Simulation summary

compound & functional & remark & Gibbs free energy change on adsorption (harmonic) at 200 °C and 10 Pa [eV] & Gibbs free energy change on adsorption (harmonic) at 300 °C and 10 Pa [eV] & Gibbs free energy change on adsorption (harmonic) at 400 °C and 10 Pa [eV] \\
\hline
ZnCl2 adsorbate on W(110) & r²SCAN+rVV10//rev-vdW-DF2 & the same calculation in rev-vdW-DF2 missed its lab check on binding energies; some starts fell apart, so it may be short-lived & -1.37 & -1.14 & -0.92 \\